Simulation summary

With LAK, we obtain for Li2AgAl in F-43m, no. 216 (r2SCAN structure) an average carrier speed at the Fermi level of 11.2 ×10⁵ m/s.
Calculations on an O vacancy holding two H in amorphous In-Ga-Zn oxide (In:Ga:Zn = 3:2:1) (8 sampled sites that can trap electrons, Fermi level at the conduction band minimum) with DD-PBE0 (remark: a learned potential made the glass; not checked against measurements) yield a percentage of sites with q = +2 as the lowest-energy charge state of 100 %.
Calculations on the complex formed by an interstitial fluorine atom and an interstitial oxygen atom in alpha-Ge (at the measured lattice, charge +1, atom: F with 2 Ge at 1.88 to 1.99 Å, part of the defect) with r2SCAN ΔSCF (remark: such values missed their lab check, which had only other elements; one k-point can split like atoms by about 0.3 eV) yield a F 1s core-level shift with respect to the fluorine interstitial in the -1 charge state of 3.75 eV, a F 1s initial-state CLS vs. F_i (q = -1) of 3.38 eV and a final-state relaxation contribution to the F 1s BE shift (reference: F interstitial at charge -1) of 0.37 eV.
With ωB97M-V/C-PCM//B3LYP-D4, we obtain for the aqueous cleavage of the Si-P bond of SiH2(OH)-PH2 (a cluster model of phosphorus-doped silicon) by HF2⁻ (3 further explicit waters, etchant at 1 mol/L, associative path) (remark: this method missed its lab check) a ΔGRC relative to isolated reactants (T = 25 °C) of 21.6 kJ mol⁻¹, a G_rel of the intermediate (adduct, 25 °C, separated reactants as reference) of 25.5 kJ mol⁻¹, a Gibbs free energy of TS2 (Si–P bond cleavage with H transfer) relative to the separated reactants at 25 °C of 33.3 kJ mol⁻¹ and a Gibbs energy ΔG of the post-reactive complex relative to the reactants at infinite separation (25 °C) of -84.5 kJ mol⁻¹.
With RPBE//rev-vdW-DF2, we obtain for CCHCH2CCCH2CH2CO* dissociation to CCHCHCCCH2CH2CO* + H* at the (211) surface of iridium an activation barrier relative to the adsorbed reactant of 0.88 eV.
Calculations on the gas-phase dissociative ionization e⁻ + i-C3F7I → CF3CFI + CF3⁺ + 2 e⁻ (parent molecule: heptafluoro-2-iodopropane) with ωB97M-V//ωB97X-D3(BJ) yield a thermodynamic threshold (T = 0 K) of 12.72 eV.
With LAK on r2SCAN geometries, we obtain for a Zn atom (bonded to 5 O; 3.76 Å from the defect) at interstitial H (charge -1; as a hydroxyl; nearest metals Zn at 2.1 Å, In at 2.4 Å, Zn at 2.5 Å, Zn at 2.6 Å and Zn at 2.9 Å) in a-InGaZnO (In:Ga:Zn = 5:1:6) (remark: such values missed their lab check; a learned potential made the glass; the structure isn't a minimum in HSE06; it may ionize in a larger cell; metals trap two of the electrons, and in HSE06 such forms are almost never as stable as charge +1; includes a lasting rearrangement of the glass) a ⁶⁷Zn quadrupolar coupling constant C_Q of 18.0 MHz.
With HSE06 on r2SCAN geometries, we obtain for a Ga atom (bonded to 4 O; 3.51 Å from the defect) at an O vacancy holding one H (charge -1; as H on metal; the missing O was bonded to 2 In, 1 Ga and 1 Zn; nearest metals In at 1.6 Å, In at 2.0 Å, Zn at 2.2 Å, Ga at 3.3 Å and Ga at 3.4 Å) in InGaZnO4 (amorphous) (remark: such values missed their lab check; a learned potential made the glass; metals trap two of the electrons, and in HSE06 such forms are almost never as stable as charge +1) a C_Q(⁷¹Ga) of -11.5 MHz.
Calculations on the gas-phase reaction Hf(N(CH3)2)4 + SiH3NHSiH3 → Hf(N(SiH3)2)(N(CH3)2)3 + HN(CH3)2 (second reactant: a molecular model of an imide bridge; surface modeled: silicon nitride) with r2SCAN-D4//ωB97X-D3(BJ) (remark: not checked against measurements) yield a molar reaction enthalpy ΔrH at T = 298 K of -31.6 kJ mol⁻¹.
With transition-state theory on rev-vdW-DF2//r2SCAN+rVV10, we obtain for the reaction O-H* + HfCp2Cl2 → O-Hf(C5H5)Cl2* + CpH (HfCp2Cl2 = dichlorobis(cyclopentadienyl)hafnium) at a full inhibitor layer of bis(dimethylamino)dimethylsilane (bound by SiMe2(NMe2)2 + H* → SiC4H12N* + C2H7N; 1.7 per nm²), less one molecule per cell, on amorphous HfO2 with 6.7 OH/nm² (1.19 nm² cell, gas at 10 Pa) (remark: not checked against measurements; from a constrained structure, not a true saddle; one patch of a glass that a learned potential made; with estimated vibrations) a base-10 logarithm of the unimolecular rate constant from the adsorbed state in s⁻¹ at 250 °C of -10.3.
With HISS + one-dimensional multiphonon theory with HSE06 coupling, we obtain for an indium vacancy in cubic In2O3 (on the In site with 6 O neighbours at a mean 2.19 Å, net spin 2 μB at charge +1 and 1 μB at charge 0) (remark: the same atoms are lower as another defect; other routes probably dominate; depends on where the coupling is taken; such values missed their lab check badly, and real capture can be far faster) an electron capture cross section by direct multiphonon emission at 300 K for the defect in charge state +1 of 2.1e-16 cm².
Calculations on the reactant complex of the gas-phase protolysis Ir(MeCp)(cod) + CH3OH → Ir(CH3O)(cod) + MeCpH (singlet; MeCpH: 1-methylcyclopentadiene, cod: 1,5-cyclooctadiene) with ωB97X-D3(BJ) yield an iridium–carbon distance for the bond that the reaction cleaves of 2.20 Å, a Mayer bond index of the Ir-C bond that the reaction cleaves of 1.97, a hydrogen–oxygen distance for the bond that the reaction cleaves of 0.97 Å, a Mayer bond index of the H-O bond that the reaction cleaves of 0.89, an Ir-O internuclear distance for the bond formed in going from reactants to products of 3.61 Å and an Ir–O Mayer BO (bond made in the reaction) of 0.03.
With r2SCAN+rVV10, we obtain for a freestanding Hf0.5Zr0.5O2 membrane with (011) faces and 8 cation layers, derived from the polar oIII polymorph (Pca2_1) (polar axis c, Hf and Zr in alternate planes, with 5 H2O taken up on each face per 37 Å² cell) (remark: not checked against measurements) a cation Bader charge averaged over cation layer 1 (layer 1 at the positive polar face) of 2.68 e, a cation Bader charge averaged over cation layer 2 (layer 1 at the positive polar face) of 2.68 e, a cation Bader charge averaged over cation layer 3 (layer 1 at the positive polar face) of 2.66 e, a cation Bader charge averaged over cation layer 4 (layer 1 at the positive polar face) of 2.67 e, a cation Bader charge averaged over cation layer 5 (layer 1 at the positive polar face) of 2.67 e and a cation Bader charge averaged over cation layer 6 (layer 1 at the positive polar face) of 2.67 e.
With ωB97X-D3(BJ), we obtain for gaseous Ni(CO)2(PMe3)⁻ (doublet, anion of: dicarbonyl(trimethylphosphine)nickel) a Ni–C interatomic distance (central atom to ligand) of 1.761 Å, a Ni–P separation of 2.120 Å, a C-Ni-C bond angle of 130 degrees and a carbon–nickel–phosphorus angle of 115 degrees.
With ωB97M(2)//PBE0-D3(BJ), we obtain for the gas-phase reaction SiBr3CH3 → SiBr2CH3 + Br (remark: not checked against measurements) an enthalpy change for the reaction at 298 K of 388.9 kJ mol⁻¹.
Calculations on 2H-MoSe2 (P63/mmc) with a substitutional N_Se density of 6.7×10²⁰ cm⁻³ (2.08% of the Se sublattice) (bulk layered crystal, periodic array of neutral dopants, at the undoped r2SCAN+rVV10 lattice) with r2SCAN+rVV10 (remark: not checked against measurements) yield a mean normal strain (εxx + εyy + εzz)/3 on freeing the cell of -0.195 %, a relative change in lattice parameter c on relaxing the cell of -0.154 %, a lattice strain perpendicular to the c axis upon cell relaxation of -0.216 %, a relative change in lattice parameter per unit dopant concentration of -2.91 Å3 and a theoretical Eg(strained) − Eg(unstrained) for the dopant-induced lattice strain alone of -0.004 eV.
Calculations on a single gas-phase pair of neutral Se and Sn atoms (lowest electronic state found, relative to the separate atoms) with scalar-relativistic Hartree-Fock (remark: not checked against measurements) yield an interaction energy ΔE_int at 0.3 Å of 10188.1 eV, an interaction energy ΔE_int at 0.35 Å of 6901.6 eV, an interaction energy ΔE_int at 0.4 Å of 4889.7 eV, an interaction energy ΔE_int at 0.45 Å of 3440.9 eV, an interaction energy ΔE_int at 0.5 Å of 2476.9 eV and an interaction energy ΔE_int at 0.6 Å of 1396.5 eV.
With HSE06 on r2SCAN+rVV10 geometries, we obtain for 6.25 cat.% La-doped tetragonal (P42/nmc) ZrO2 with charge-compensating vacancies on 1.56% of the oxygen sites and the dopants filling consecutive cation planes perpendicular to the c axis of the polar phase (stress-free, Zr30La2O63 cell) (remark: not checked against measurements) a shift of the highest occupied level from its position in the polar Pca2_1 phase, using anion alignment of -0.06 eV and a ΔEC relative to the polar Pca21 phase (aligned at the anions) of 0.45 eV.
Calculations on boron substituting for gallium in corundum-type Ga2O3 with r2SCAN with HSE06 band edges + a polaron self-interaction correction yield a zero-phonon transition energy for electron capture by the q = +1 defect of 3.23 eV, a Franck-Condon shift dFC for capture of an electron by a center of charge +1 of 1.17 eV, an average phonon energy for electron capture in charge state +1 of 56 meV, a lower-bound Huang-Rhys factor for capture of an electron by the defect with charge +1 of 21.1, a classical nonradiative multiphonon (NMP) barrier for electron capture in charge state +1 of 0.90 eV and a luminescence band width at 300 K for capture of an electron by the defect with charge +1 of 0.68 eV.
Calculations on a C atom (in C7H6O; bonded to H, O and C, and to C of the surface) of reacted benzaldehyde (turned into C8H9O (with CH3 from the slab, on Si)) on amorphous SiO2 with 4.1 Si-CH3 per nm² (coverage 0.69 per nm²) with r2SCAN on r2SCAN+rVV10 geometries (remark: one small patch, and a learned potential made the glass; other products may be lower) yield a ground-state partial charge on C from Bader analysis of 0.54 e, a q_Bader(C) with the core hole (hole charge included) of -0.57 e and an adsorbate's uptake of Bader electrons in response to core ionisation (overstates the charge transfer) of 0.60.
Calculations on Heusler Ni2NbGa in Fm-3m (r2SCAN structure) with r2SCAN + SOC + Boltzmann transport with a constant mean free path (remark: the same calculation in r2SCAN missed its lab check; the lattice has imaginary phonons at 295 K in one or more functionals) yield a low-field ordinary Hall constant at 295 K (positive if hole-like) of 3.01 ×10⁻¹⁰ m³/C.
With HSE06 on r2SCAN geometries, we obtain for an O atom (bonded to 2 In and 2 Ga; 2.90 Å from the defect) at interstitial H (charge -1; as a hydroxyl; nearest metals In at 2.6 Å, In at 2.8 Å, Ga at 2.9 Å, Ga at 3.0 Å and Ga at 3.4 Å) in In-Ga-O in the amorphous phase (In:Ga at. ratio 1:2) (remark: such values missed their lab check; a learned potential made the glass; metals trap two of the electrons, and in HSE06 such forms are almost never as stable as charge +1; the sign means little, as η is near 1) a C_Q (e²qQ/h) of ¹⁷O of 1.89 MHz.
Calculations on the gas-phase dissociative electron attachment e⁻ + InCl2(OSiMe3) → InCl2 + OSiMe3⁻ with PBE0-D3(BJ)//ωB97X-D3(BJ) (remark: not checked against measurements) yield a thermodynamic threshold (T = 0 K) of 0.77 eV.
With DFT (r2SCAN), we obtain for amorphous Ta40W35Si25 with one W atom replaced by Ag (mean over sites) (remark: not checked against measurements; a learned potential made the glass; only 1 site gave a value; sites were chosen for an easy hop of the host's atom) a solute–vacancy binding energy for an adjacent W vacancy (positive = attraction) of 0.19 eV, an Em into a neighbouring V_W of 1.90 eV and a ΔQ relative to W self-diffusion (ΔEm − Eb, vacancy mechanism, Eb > 0 for attraction) of -1.06 eV.